Computed values

compound	space group	system	theory	remark	result
Ag8 Ca19 N7	#225	(111) facet, terminated by Ca$_6$Ag$_3$ over 3 N	r²SCAN	-	work function Φ 3.3 eV
B4 Ba7 S13	#15	(110) facet, terminated by a half layer of Ba$_2$S$_2$ over S	r2SCAN+rVV10	-	computed E$_g$(surface) 1.88 eV
Ce1 Cl8 Li2 Mn1	#10	-	r2SCAN+U+rVV10	-	distance to the convex hull 42 meV atom⁻¹; ρ$_{calc}$ 2.87 g/cm^3
C2 Eu1	#139	(001) facet, terminated by C over Eu	r²SCAN	-	work function Φ 4.1 eV
antiferroelectric PbZrO$_3$	-	(010) facet, terminated by a half layer of O over O, from the bulk band edges	HSE	-	electron affinity χ 2.4 eV
low-temperature clinopyroxene LiCrSi$_2$O$_6$	-	(010) facet, terminated by a half layer of Li$_2$O$_4$ over CrSi$_2$O$_2$, O, O, O, O, CrSi$_2$O$_2$ and Li$_2$O$_4$, from the bulk band edges	HSE	-	ionization potential (IP) 8.8 eV
Zr0.5Ta1.5Si	I4/mcm	random alloy	r²SCAN	-	ΔE$_f$ -0.6 eV per atom
Cd3Tl2Sb3	C2/m	(010) surface, ending in Cd3Tl2Sb3 over Cd3Tl2Sb3	r2SCAN+rVV10	-	surface energy per unit area 0.5 J m-2
CaFeO3	Pnma	(010) surface, ending in O over Fe and, on the other side, ending in CaO over O	r²SCAN	-	surface energy γ̄ (mean of top and bottom surfaces) 1.21 J m-2; azimuthally averaged mean surface stress (tensile > 0) 2.1 N/m
Ca3 Cs2 O16 S4	#14	(100) facet, terminated by O over SO$_2$, from the bulk band edges	HSE	-	ionization potential (IP) 8.5 eV
α-Al2O3	R-3c	Zn on Al's site next to Zr on Al's site	PBE0	-	double donor level (2+/+) above E$_v$ 0.49 eV; donor level (+/0) above E$_v$ 0.95 eV; acceptor level (0/-) above E$_v$ 7.02 eV
TlAlGeS3	P21/m	As on Ge's site, in the growth that favours it most	r2SCAN with HSE06 band edges	-	defect formation energy ΔH$_D$,q (q = +1, E$_F$ = E$_V$) 0.68 eV; defect formation energy ΔH$_D$,q (q = 0, E$_F$ = E$_V$) 1.54 eV; defect formation energy ΔH$_D$,q (q = -1, E$_F$ = E$_V$) 1.76 eV
Ag2 S4 Sn1 Zn1	#82	aluminum dopant on a zinc site	r2SCAN with HSE06 band edges	-	donor level (+/0) above E$_v$ 1.61 eV; donor level (+/0) below E$_c$ 0.03 eV
C1 Si1	-	chromium interstitial migration, 4H, +1 charge state, unpaired electrons: 1	RPA+ on r2SCAN's orbitals	If the spin changes on the way, to 3 unpaired electrons, the barrier in r2SCAN could be as low as 3.01 eV; If the spin changes on the way, to 3 unpaired electrons, the barrier in HSE06 could be as low as 3.01 eV; If the spin changes on the way, to 5 unpaired electrons, the barrier in r2SCAN in the smaller cell could be as low as 3.12 eV; this method missed its lab check	barrier height for (0 0 1) in-plane migration 3.43 eV
orthorhombic RuTe$_2$	-	(110) facet, terminated by Te over Te and 2 Ru	r²SCAN	-	Δz of surface Te (positive away from the slab center) -0.12 Å
Ag2 B2 S3 Se1	#5	vacant silver site, in the growth environment that most promotes this defect	r2SCAN with HSE06 band edges	-	defect formation energy at mid-gap -0.55 eV
As2 O4 Sr1	#5	-	HSE	-	computed E$_g$ (monolayer) 5.23 eV
Mg2 S2 Se1 Zn1	#36	nickel dopant on a magnesium site	r2SCAN with HSE06 band edges	-	no. of unpaired electrons for defect charge +1 3; no. of unpaired electrons for defect charge 0 2; no. of unpaired electrons for defect charge -1 1
B1 Ga1 O4 Pb1	#62	(101) facet, terminated by O over B, Pb, 2 O, Pb and O	r²SCAN	-	Δz of surface O (positive away from the slab center) -0.99 Å
Ba2 O6 Se1 Sr1	#225	lithium dopant on a strontium site	r2SCAN with HSE06 band edges	-	no. of unpaired electrons for defect charge +1 0.00; no. of unpaired electrons for defect charge 0 1; no. of unpaired electrons for defect charge -1 0.00
Ga5 P3 Se3	#25	vacant selenium site, on the 1b lattice site at 0, 0.5, 0.26	r2SCAN with HSE06 band edges	-	no. of unpaired electrons for defect charge 0 0.00; no. of unpaired electrons for defect charge -1 1; no. of unpaired electrons for defect charge -2 0.00
Sc3InS6	R3	Sn on In's site	r2SCAN with HSE06 band edges	-	emission FWHM at 300 K for hole capture in charge state 0 0.34 eV
Co2 Nb1 Zr1	#11	(10-1) facet, terminated by Co over Zr	r²SCAN	-	surface energy per unit area 2.2 J m-2
As1 Se2	#12	vacant selenium site, 4i site, fractional coordinates 0.47, 0, 0.17, growth regime where this defect forms most readily	r2SCAN+rVV10 with HSE06 band edges	further charges may be stable; By its imaginary polar vibration the perfect crystal would distort at 0 K, and these numbers are for the undistorted form	defect formation energy ΔH$_D$,q (q = 0, E$_F$ = E$_V$) 0.38 eV; defect formation energy ΔH$_D$,q (q = -2, E$_F$ = E$_V$) 1.15 eV
alpha-quartz SiO$_2$	#154	vacant silicon site	r²SCAN	the host may rearrange around v_Si(-2)	metastable double acceptor level (-/2-) above E$_v$ 3.35 eV
Dy1 Ga2 Ni1	#63	(010) facet, terminated by Dy over 2 Ga	r²SCAN	-	work function Φ 2.9 eV
B1 N1	#194	ruthenium interstitial migration, hexagonal, +1 charge state, unpaired electrons: 1	r²SCAN	If the spin changes on the way, to 3 unpaired electrons, the barrier in r2SCAN could be as low as 1.15 eV; If the spin changes on the way, to 3 unpaired electrons, the barrier in HSE06 could be as low as 1.23 eV	migration energy for two-dimensional diffusion in the (0 0 1) plane 1.47 eV
wurtzite AlN	P63mc	Be on Al's site next to Ca on Al's site	HSE	the host may rearrange around Be_Al–Ca_Al(+2); the host may rearrange around Be_Al–Ca_Al(+1)	double donor level (2+/+) above E$_v$ 0.08 eV; double donor level (2+/+) below E$_c$ 5.51 eV
Al4 C1 N2 O1	#121	(101) facet, terminated by a half layer of O over Al, from the bulk band edges	HSE	-	electron affinity χ 2.9 eV
ordered W$_{0.5}$Mo$_{0.5}$S$_2$	#35	niobium dopant on a tungsten site, in the growth environment that most promotes this defect	r2SCAN+rVV10 with HSE06 band edges	-	defect formation energy ΔH$_D$,q (q = 0, E$_F$ = E$_V$) 0.18 eV; defect formation energy ΔH$_D$,q (q = -1, E$_F$ = E$_V$) 0.28 eV
Ga1 N1	-	cadmium dopant on a gallium site paired with a vacant gallium site	r²SCAN	Cd_Ga–v_Ga(+2) can rearrange into a lower defect; the host may rearrange around Cd_Ga–v_Ga(+2); Cd_Ga–v_Ga can rearrange into a lower defect	binding energy (energy cost of separating the pair) for (Cd$_{\mathrm{Ga}}$-Va$_{\mathrm{Ga}}$) (q = +2) formed from Cd$_{\mathrm{Ga}}$ (q = +1) + Va$_{\mathrm{Ga}}$ (q = +1) 1.12 eV
vysotskite (PdS)	-	copper interstitial, in the growth environment that most promotes this defect	r2SCAN with HSE06 band edges	-	defect formation energy at mid-gap 0.26 eV